When Bi4 Ga1 Pd15 (P4/mmm) is calculated with r2SCAN, the real part of the dielectric function at 633 nm is -7.8 and the imaginary part of the relative permittivity at 633 nm is 39.